r2SCAN+rVV10 gives BCl3 on α-cristobalite SiO2(101) with 2.4 trimethylsiloxy and 2.4 OH groups per nm² (intact molecule, surface coverage 0.61 nm^-2) (remark: not checked against measurements; distant slab atoms move, so it may depend on the cell's size; one of several forms of this termination; at best metastable, as a reacted form is lower in r2SCAN+rVV10) an adsorption energy (negative if bound) of -0.53 eV.

rev-vdW-DF2//r2SCAN+rVV10 predicts that SnEt4 adsorbed on hydroxylated α-Al2O3(0001), with 15.3 bridging OH per nm² (coverage 0.73 per nm², intact) (remark: not checked against measurements) has an adsorption energy (negative if bound) of -0.67 eV.

RPA+rSE@PBEsol//r2SCAN+rVV10 predicts that MeNH2 adsorbed on fluorinated monoclinic HfO2(-111), with 18.3 F per nm² (intact molecule, surface coverage 0.76 nm^-2) (remark: not checked against measurements; the surface is metastable, as it has a lower form; a bond of the surface opens) has an adsorption energy (negative if bound) of -1.62 eV.

RPA+rSE@PBEsol//r2SCAN+rVV10 predicts that HF adsorbed on Si(100)-(2×1) with one NH2 and one H per dimer, all NH2 on the same side of the row (intact molecule, surface coverage 0.85 nm^-2) (remark: not checked against measurements) has an adsorption energy (negative if bound) of -0.74 eV.

rev-vdW-DF2 predicts that CH3 on CH3-precovered Mo(110) (precoverage 5.3 nm⁻²) (1.12 nm² surface supercell) (remark: this method missed its lab check on clean surfaces) has an adsorption energy (negative if bound) of -1.93 eV and a change in adsorption energy from the clean surface (positive if weaker) of 0.75 eV.

RPA@PBEsol//r2SCAN+rVV10 gives atomic O adsorbed on Ru(0001), with a quarter layer of O in hcp hollows (2×2) (coverage 0.99 per nm²) (remark: not checked against measurements; a bond of the surface opens) an adsorption energy (negative if bound) of -4.73 eV.